First-principles data

vdW-DF-cx predicts that Au<sub>2</sub>GaSn<sub>2</sub> in Cmc2<sub>1</sub> has a density of states within about 0.2 eV of the Fermi level of 0.249 states/eV per atom.
PBEsol gives a Co<sub>2</sub>SnGe(010) slab in P2<sub>1</sub>/c (film 9.4 angstroms in thickness) a density of states within about 0.2 eV of the Fermi level of 0.759 states/eV per atom.
vdW-DF gives a Ru<sub>6</sub>Pt(100) slab in C2/m (film 8.8 angstroms in thickness) a density of states within about 0.2 eV of the Fermi level of 1.322 states/eV per atom.
r2SCAN gives a Ba<sub>2</sub>NbO<sub>4</sub>(001) slab in I4/mmm (film 6.6 angstroms in thickness) a density of states within about 0.2 eV of the Fermi level of 0.458 states/eV per atom.
r2SCAN+rVV10 gives a TaNiGe(010) slab in Pnma (film 3.7 angstroms in thickness) a density of states within about 0.2 eV of the Fermi level of 0.873 states/eV per atom.
r2SCAN predicts that a ZrPdSn(10-10) slab in P6<sub>3</sub>/mmc (film 12.1 angstroms in thickness) has a density of states within about 0.2 eV of the Fermi level of 0.720 states/eV per atom.
PBEsol gives a CrCoP(001) slab in Pnma (film 9.9 angstroms in thickness) a density of states within about 0.2 eV of the Fermi level of 0.889 states/eV per atom, a spin polarisation near the Fermi level of 15.32 % and a largest spin moment on one atom of 2.564 μB.
r2SCAN+rVV10 gives the (100) surface of TiNb4 in C2/m (13.4 Å film) a density of states within about 0.2 eV of the Fermi level of 1.269 states/eV per atom.